hexagonal ordered Zr0.5Hf0.5N [#187] by DFT-LDA -> E_form -2.20 eV per atom
hexagonal TaSbS2 [#187] by r²SCAN+SOC -> E_form -0.85 eV per atom